Simulation summary

Calculations on an ordered monolayer of the carboxylic acid C12H24O2 (R-COOH → RCOO* + ½ H2, R = undecyl) on bare Ag(111) surface (4.63 × 10¹⁴ molecules/cm², 1 per cell) with rev-vdW-DF2 yield a number of gauche dihedrals in the tail chains of 0 per cell, a number of adsorbate–surface bonds averaged over the molecules of 3 per molecule and a mean bond length between adsorbate O and surface Ag of 2.34 Å.
With rev-vdW-DF2, we obtain for an ordered monolayer of the phosphonic acid C11H26NO3P (R-PO(OH)2 → RPO3H* + H*, R = 11-aminoundecyl, H* on a surface anion) on bare rutile TiO$_2$(110) (5.23 × 10¹⁴ molecules/cm², 2 per cell) (remark: sensitive to the slab's thickness; not every molecule is bonded to the surface; protons moved, so the layer isn't quite the equation's product) a number of gauche dihedrals in the tail chains of 0 per cell, a number of adsorbate–surface bonds averaged over the molecules of 1 per molecule and a mean bond length between adsorbate O and surface Ti of 2.04 Å.
Calculations on an ordered monolayer of the amine C4H11N (R-NH2 → RNH2*, R = butyl) on bare Al(111) surface (3.63 × 10¹⁴ molecules/cm², 1 per cell) with rev-vdW-DF2 yield a number of gauche dihedrals in the tail chains of 0 per cell, a number of adsorbate–surface bonds averaged over the molecules of 1 per molecule and a bond length between the molecule's anchoring N atom and the substrate Al of 2.14 Å.
Calculations on an ordered monolayer of the thiol C12H23F3S (R-SH → RS* + ½ H2, R = 12,12,12-trifluorododecyl) on bare TiN(100) surface (3.74 × 10¹⁴ molecules/cm², 1 per cell) with rev-vdW-DF2 yield a number of gauche dihedrals in the tail chains of 0 per cell, a number of adsorbate–surface bonds averaged over the molecules of 2 per molecule and a mean bond length between adsorbate S and surface Ti of 2.64 Å.